Computed values

PET-OMAD-S (machine-learned potential) run on InGa2AlAs4 (space group Cm) finished: elastic Debye temperature = 290.5 K
MACE-MPA-0 (machine-learned potential) run on Ge₂As₂O (space group Cmc2₁) finished: elastic Debye temperature = 248.1 K
MACE-MPA-0+D3(BJ) (machine-learned potential) run on Y₂GeSiO₇ (space group Cm) finished: elastic Debye temperature = 473.4 K
MACE-MPA-0 (machine-learned potential) run on Zr₂SrBaO₆ (space group Amm2) finished: elastic Debye temperature = 497.1 K
PBEsol run on Cs₆OBrCl₃ (space group R3̄c) finished: elastic Debye temperature = 124.8 K
MACE-MPA-0+D3(BJ) (machine-learned potential) run on gadolinium orthogallate (space group R3c) finished: elastic Debye temperature = 344.4 K
PET-OMat-S (machine-learned potential) run on RuIr2NiSi8 (space group Cmmm) finished: elastic Debye temperature = 339.1 K
PBEsol run on Si₃Ge₅ (space group P4̄3m) finished: elastic Debye temperature = 420.6 K
SevenNet-0 (machine-learned potential) run on WTa₂Hf₃N₆ (space group P6̄) finished: elastic Debye temperature = 314.0 K
MACE-MPA-0 (machine-learned potential) run on NiPdCoRuSi₈ (space group Cm) finished: elastic Debye temperature = 324.4 K
MACE-MPA-0 (machine-learned potential) run on Ta₂RhAlO₈ (space group Imm2) finished: elastic Debye temperature = 504.2 K
PET-OMAD-S (machine-learned potential) run on GaAlIn₃Sc₃N₈ (space group Cm) finished: elastic Debye temperature = 612.0 K